Simulation summary

Within DFT-r2SCAN, GaCa2Si3 [R3m, rhombohedral] is found to have a formation energy with respect to competing phases of 35 meV per atom.
BiSn2Ba [P4/mmm, tetragonal] was studied in DFT-r2SCAN, where its spectral width of the hyperbolic region equals 0.00 eV, its chroma √(a*² + b*²) equals 4, its L* equals 90, its CIELAB a* equals -1, its b* (yellowness/blueness) equals 4 and its minimum plasma energy over polarizations equals 5.90 eV.
RbB3O5 [P212121, orthorhombic] (temperature: 300) was studied in DFT-r2SCAN, where its max. principal κ_L (300 K, BTE, r2SCAN) equals 1.88 W m⁻¹ K⁻¹, its average LTC at 300 K excluding isotope scattering, from r2SCAN Boltzmann transport calculations equals 1.56 W m⁻¹ K⁻¹, its τ_4ph⁻¹/τ_tot⁻¹ for heat-carrying modes (r2SCAN-BTE, T = 300 K) equals 14 % and its MFP below which phonons contribute 50% of κ_lat at 300 K (r²SCAN, BTE) equals 3.1 nm.
VKOBr2 [P4/mmm, tetragonal] was studied in r2SCAN+rVV10, where its average volume per atom equals 21 Å³ per atom.
Within DFT-r2SCAN, Zn3Y2P4 [P63/mmc, hexagonal] is found to have an average volume per atom of 20 Å³ per atom.
Within Boltzmann equation in r2SCAN, Na2Ge2O5 [P21/c, monoclinic] (temperature: 300) is found to have a r²SCAN-calculated mean κ_ph at 300 K of 2.58 W m⁻¹ K⁻¹, a worst-direction phonon thermal conductivity k_ph at 300 K (Boltzmann transport, r2SCAN) of 1.57 W m⁻¹ K⁻¹, a r2SCAN Boltzmann-transport lattice thermal conductivity anisotropy (highest/lowest direction) at 300 K of 1.99, a mode-averaged phonon linewidth normalized by frequency at 300 K with the r2SCAN meta-GGA of 3.1 % and a wave-like tunneling fraction of the lattice thermal conductivity at 300 K from the Boltzmann transport equation with r2SCAN of 18 %.
InTh3C [Pm-3m, cubic] (wavelength: 485, thickness: 10) was studied in PBEsol, from the optical spectrum, where its intraband plasma frequency equals 4.32 eV.
Mg2SrAs2 [P-3m1, trigonal] (temperature: 300, grain: 50) was studied in r2SCAN+rVV10, where its max. principal κ_L (300 K, BTE, r2SCAN) equals 8.95 W m⁻¹ K⁻¹, its worst-direction phonon thermal conductivity k_ph at 300 K (Boltzmann transport, r2SCAN) equals 8.49 W m⁻¹ K⁻¹, its r2SCAN Boltzmann-transport lattice thermal conductivity anisotropy (highest/lowest direction) at 300 K equals 1.05, its average LTC at 300 K excluding isotope scattering, from r2SCAN Boltzmann transport calculations equals 8.91 W m⁻¹ K⁻¹, its mean phonon Γ/ω at 300 K (r2SCAN BTE) equals 0.9 % and its wave-like tunneling fraction of the lattice thermal conductivity at 300 K from the Boltzmann transport equation with r2SCAN equals 1 %.